Computed values

Formula & Space group & System & Theory & Remark & Result \\
\hline
B2 PdAl & Pm-3m & +0.5% uniaxial strain along [111] & HISS & - & electronic DOS in a window of about ±0.2 eV centered on the Fermi energy 0.244 states/eV per atom; mean carrier speed at the Fermi energy 13.44 10⁵ m/s; E(ε) − E(0) 0.220 meV atom⁻¹; σ$_{uniaxial}$ (tensile > 0) 0.877 GPa \\
calcium iridium indium germanide (Ca$_{2}$Ir$_{4}$InGe$_{3}$) & No. 115 & -2.4% uniaxial strain along [001] & DFT (PBEsol) & - & electronic DOS in a window of about ±0.2 eV centered on the Fermi energy 0.439 states/eV per atom; E(ε) − E(0) 2.978 meV atom⁻¹; σ$_{uniaxial}$ (tensile > 0) -2.432 GPa \\
Mg7Sn & Fm-3m & +3% biaxial strain in the (001) plane & SCAN & - & electronic DOS in a window of about ±0.2 eV centered on the Fermi energy 0.396 states/eV per atom \\
inverse Heusler Fe$_{2}$CoGe & - & +1% uniaxial strain along [001] & r2SCAN meta-GGA & - & electronic DOS in a window of about ±0.2 eV centered on the Fermi energy 0.671 states/eV per atom; mean carrier speed at the Fermi energy 3.647 10⁵ m/s; spin polarization ratio near the Fermi energy -38.94 %; largest single-site spin moment (m$_{max}$) 2.816 μB; σ$_{uniaxial}$ (tensile > 0) 1.133 GPa \\
MoPd$_{7}$ intermetallic & No. 187 & - & MS-B86bl & - & electronic DOS in a window of about ±0.2 eV centered on the Fermi energy 0.876 states/eV per atom \\
VRuCoGa intermetallic & No. 99 & - & r2SCAN+SOC & - & electronic DOS in a window of about ±0.2 eV centered on the Fermi energy 0.578 states/eV per atom; largest single-site spin moment (m$_{max}$) 1.127 μB; maximum absolute site-resolved orbital moment m$_{orb}$ 0.036 μB \\
CaLaFe4Ge4 & P4/mmm & - & PBEsol+SOC & - & electronic DOS in a window of about ±0.2 eV centered on the Fermi energy 0.826 states/eV per atom; largest single-site spin moment (m$_{max}$) 2.270 μB; maximum absolute site-resolved orbital moment m$_{orb}$ 0.088 μB \\
WAlO4 & Cmmm & +1.5% biaxial strain in the (001) plane, other dimensions held & r2SCAN-L & - & electronic DOS in a window of about ±0.2 eV centered on the Fermi energy 0.186 states/eV per atom; E(ε) − E(0) 7.535 meV atom⁻¹; average in-plane normal stress (+ tensile, − compressive) 8.594 GPa \\
AuZn$_{5}$Ga$_{4}$ intermetallic & No. 166 & - & HSE06 hybrid DFT & - & electronic DOS in a window of about ±0.2 eV centered on the Fermi energy 0.249 states/eV per atom \\
CdMgSTe & No. 119 & at 6 GPa & v2-sregTM & doubtful: the average over energy may be far from the value at the Fermi level itself, and can even change the other way & electronic DOS in a window of about ±0.2 eV centered on the Fermi energy 0.054 states/eV per atom \\
V2Ag5 & I4/mmm & - & AM05 & - & electronic DOS in a window of about ±0.2 eV centered on the Fermi energy 0.656 states/eV per atom \\
palladium nickel boride (PdNi$_{5}$B$_{2}$) & No. 71 & - & HISS & - & electronic DOS in a window of about ±0.2 eV centered on the Fermi energy 0.276 states/eV per atom \\
V$_{2}$CSb & No. 194 & +1.5% biaxial strain in the (0001) plane & r2SCAN meta-GGA & - & electronic DOS in a window of about ±0.2 eV centered on the Fermi energy 0.928 states/eV per atom; E(ε) − E(0) 6.013 meV atom⁻¹; average in-plane normal stress (+ tensile, − compressive) 4.763 GPa \\
Sc$_{4}$IrAg$_{2}$Zn intermetallic & No. 166 & - & OFR2 & - & electronic DOS in a window of about ±0.2 eV centered on the Fermi energy 0.665 states/eV per atom \\
chromium ruthenium molybdenum nitride (CrRu$_{2}$MoN$_{4}$) & No. 164 & - & BLYP & - & electronic DOS in a window of about ±0.2 eV centered on the Fermi energy 1.002 states/eV per atom \\
Pd$_{6}$Ge$_{2}$Si & No. 189 & - & DFT (PBEsol) & - & electronic DOS in a window of about ±0.2 eV centered on the Fermi energy 0.250 states/eV per atom; Hill shear modulus 55.36 GPa; modulus of elasticity (Hill average) 151.3 GPa; elastic tensor component C$_{11}$ 260.5 GPa; elastic tensor component C$_{12}$ 161.4 GPa; elastic tensor component C$_{13}$ 167.9 GPa \\
V2MoAl & P42/mmc & -0.5% uniaxial strain along [110] & r2SCAN meta-GGA & - & electronic DOS in a window of about ±0.2 eV centered on the Fermi energy 1.355 states/eV per atom \\
WGe2 & I4/mmm & +3.6% biaxial strain in the (001) plane & HSE06 hybrid DFT & - & electronic DOS in a window of about ±0.2 eV centered on the Fermi energy 0.084 states/eV per atom; E(ε) − E(0) 50.16 meV atom⁻¹; average in-plane normal stress (+ tensile, − compressive) 14.01 GPa \\
Ta$_{5}$W$_{2}$ intermetallic & No. 12 & - & DFT (PBEsol) & - & electronic DOS in a window of about ±0.2 eV centered on the Fermi energy 0.916 states/eV per atom; Hill shear modulus 81.38 GPa; modulus of elasticity (Hill average) 218.7 GPa; Poisson's ratio ν$_{H}$ in the Hill approximation 0.344; polycrystalline longitudinal sound velocity 4.391 km/s; isotropic aggregate V$_{S}$ 2.142 km/s \\
MoSnSe4 & Imm2 & on the lattice of ZrSnSe4 & rev-vdW-DF2 & - & electronic DOS in a window of about ±0.2 eV centered on the Fermi energy 0.406 states/eV per atom; spin polarization ratio near the Fermi energy 40.60 %; largest single-site spin moment (m$_{max}$) 1.285 μB \\
AuPdSn$_{4}$ intermetallic & No. 119 & - & DFT (PBEsol) & - & electronic DOS in a window of about ±0.2 eV centered on the Fermi energy 0.439 states/eV per atom \\
Zr$_{4}$CdC$_{2}$As & No. 187 & - & DFT (PBEsol) & - & electronic DOS in a window of about ±0.2 eV centered on the Fermi energy 0.669 states/eV per atom \\
Fe$_{2}$Co$_{3}$ intermetallic & No. 156 & - & BLYP & - & electronic DOS in a window of about ±0.2 eV centered on the Fermi energy 1.339 states/eV per atom; spin polarization ratio near the Fermi energy -19.39 %; largest single-site spin moment (m$_{max}$) 2.206 μB \\
molybdenum aluminum nitride (Mo$_{2}$AlN) & No. 194 & on the lattice of Mo2CrN & r2SCAN+rVV10 & - & electronic DOS in a window of about ±0.2 eV centered on the Fermi energy 0.678 states/eV per atom \\